Calculated properties

Compound & Symmetry & Case & Method & Remark & Result \\
\hline
CN$_4$Si$_2$ & Aea2 & +2.4% strain along [100], no Poisson relaxation & HISS & - & frequency of the lowest Γ-point optical mode (negative values denote imaginary frequencies) 125.8 cm⁻¹ \\
In$_4$N$_3$Sb & Pm & - & GFN1-xTB (tight binding) & doubtful: it relaxed to a cell whose proportions differ from the given one's by over 8% & cell volume per atom 19.4 Å^3/atom \\
Al$_3$As$_2$Sb & Imm2 & - & vdW-DF3-opt1 & doubtful & hole effective mass (harmonic mean over directions) 0.227 m_e \\
CGe$_2$Pb$_7$ & R3m & - & DFT (r2SCAN) & - & ΔH$_f$ 0.57 eV/atom \\
N$_2$ScY & Cmmm & - & DFT (LDA) & - & cell volume per atom 12.4 Å^3/atom \\
BeZn3S4 & P-43m & - & r2SCAN+D3(BJ) & without LO-TO splitting & ω$_{max}$(Γ) 504 cm⁻¹ \\
TaRuNiCu & Pmmm & -2.4% biaxial strain in the (001) plane, other dimensions held & hybrid DFT (HSE06) & - & D(E) averaged from about 0.2 eV below to about 0.2 eV above E$_F$ 0.113 states/eV per atom; ΔE vs. the undeformed cell 30.32 meV/atom; average in-plane normal stress (+ tensile, − compressive) -16.32 GPa \\
MnInSn & Pmmm & - & PBEsol+DMFT & - & largest long-lived d-shell local moment in the paramagnetic state 2.441 Bohr magnetons; maximum instantaneous local moment of a d shell 2.902 Bohr magnetons \\